graphite (C) (P63/mmc) by GFN1-xTB (tight binding) (remark: without LO-TO splitting) → highest phonon wavenumber at q = 0 (without LO–TO splitting) 1505 cm^-1 [measured: highest zone-centre phonon 1588 cm⁻¹ (graphite, E2u intralayer mode, IR active, infrared reflectance)]